[r²SCAN] Mg2MoB6 in P6/mmm, #191: mean Bader atomic volume of magnesium = 4.6 Å³, mean Bader atomic volume of molybdenum = 13.1 Å³, mean Bader atomic volume of boron = 9.8 Å³
[r²SCAN] La4AgCu6S10 in P-1: elastic stiffness constant C11 = 88.1 GPa, elastic stiffness constant C12 = 65.0 GPa, elastic stiffness constant C13 = 56.7 GPa, elastic stiffness constant C22 = 129 GPa, elastic stiffness constant C23 = 55.2 GPa, elastic stiffness constant C33 = 111 GPa